First-principles data

tungsten carbide (WC) (P-6m2), Ag impurity, element-rich limits at μ_i = μ_i(pure element) or where a vacancy formation energy reaches zero, other compounds neglected by optB86b-vdW on r²SCAN geometries (remark: the same calculation in r2SCAN missed its lab check) -> activation energy for W-vacancy-mediated diffusion at equilibrium under W-rich conditions, referenced to the most stable site 9.40 eV, activation energy for W-vacancy-mediated diffusion at equilibrium under C-rich conditions, referenced to the most stable site 8.91 eV
tungsten disilicide (WSi₂) (I4/mmm), Ag impurity, element-rich limits at μ_i = μ_i(pure element) or where a vacancy formation energy reaches zero, other compounds neglected by RPBE on r²SCAN geometries (remark: the same calculation in r2SCAN missed its lab check; may not be converged with the cell's size; this route is in doubt) -> activation energy for W-vacancy-mediated diffusion at equilibrium under W-rich conditions, referenced to the most stable site 10.68 eV, activation energy for Si-vacancy-mediated diffusion at equilibrium under W-rich conditions, referenced to the most stable site 2.19 eV, activation energy for W-vacancy-mediated diffusion at equilibrium under Si-rich conditions, referenced to the most stable site 8.40 eV, activation energy for Si-vacancy-mediated diffusion at equilibrium under Si-rich conditions, referenced to the most stable site 2.64 eV
ditungsten carbide (W₂C) (P-31m), Co impurity, element-rich limits at μ_i = μ_i(pure element) or where a vacancy formation energy reaches zero, other compounds neglected by PBEsol on r²SCAN geometries (remark: the same calculation in r2SCAN missed its lab check; this route is in doubt) -> activation energy for W-vacancy-mediated diffusion at equilibrium under W-rich conditions, referenced to the most stable site 4.33 eV, activation energy for W-vacancy-mediated diffusion at equilibrium under C-rich conditions, referenced to the most stable site 4.22 eV